DFT results

| crystal | space group | case | lab value | method | remark | result |
|---|---|---|---|---|---|---|
| Sn2RuY | Cmcm, No. 63 | (001) face, 14.7 Å film | - | PBEsol | - | surface energy 1.33 J/m² |
| NiK2Cl4 | I4/mmm, No. 139 | (001) face, 15.0 Å film | - | r2SCAN | - | mean distance to the nearest neighbour 2.623 Å; distance between the film's outermost nuclei 12.52 Å; shortest distance between two atoms 2.387 Å |
| PtCoO2 | R-3m | - | - | r2SCAN | - | volume 10.3 Å³ per atom |
| SnPb4S5 | I4/m, No. 87 | (110) face, 13.1 Å film | - | r²SCAN+rVV10 | - | ionization potential 4.48 eV |
| AlCu2BS4 | I-4, No. 82 | (100) face, 7.6 Å film | - | PBEsol | - | calculated smallest direct gap 1.166 eV |
| ZnCd4O5 | R3m, No. 160 | (11-20) face, 7.0 Å film | - | GAM | - | ionization potential 5.73 eV |
| CuHf6Te2 | P-62m, No. 189 | (10-10) face, 6.5 Å film | - | r2SCAN | - | surface energy 1.33 J/m² |
| Pt3TaMg2 | P4/mmm, No. 123 | Cd_Mg center, 1 in 8 | - | HSE06 | - | substitution energy 0.89 eV |
| 4H-SiC | - | Be_Si center (site 1 of 2), 1 in 36 | - | r2SCAN | doubtful | substitution energy 3.85 eV |
| TiCuAl | I4mm | neutral Ti vacancy, 27-atom cell | - | r2SCAN | - | density of states within about 0.4 eV of the Fermi level 0.673 states/eV per atom |
| Li3NaO4 | Cm, No. 8 | - | - | PBEsol | doubtful: the cell and its end members may not have kept one structure | energy of mixing from LiO and NaO in the C2/m structure 62.34 meV/atom |
| Al2Cu3 | R-3m, No. 166 | (10-11) face, 4.7 Å film | bulk Al2Cu3 (δ): band gap = 0 eV (metallic, no gap) | PBEsol | - | calculated band gap 0.00 eV |
| ZnIrLa | Imma, No. 74 | - | - | HSE12s | - | volume 19.4 Å³ per atom |
| PtZrS3Se | P3m1, No. 156 | Cl_S center (site 3 of 3), 1 in 12 | - | r²SCAN+rVV10 | doubtful: it includes the strain energy of another functional's geometry | substitution energy -0.22 eV |
| Ga2InZr2 | P4/mbm, No. 127 | Si_Ga center, 12.5% Si | - | r²SCAN+SOC | - | density of states within about 0.4 eV of the Fermi level 0.518 states/eV per atom |
| CaZnPtGe2 | I-4m2 | Cd substituting for Ca, 1 in 5 | - | r2SCAN | - | lattice constant a 4.272 Å; lattice constant c 10.34 Å; mean distance from the doped site to its 16 nearest neighbours 3.315 Å; change in volume per atom 1.201 % |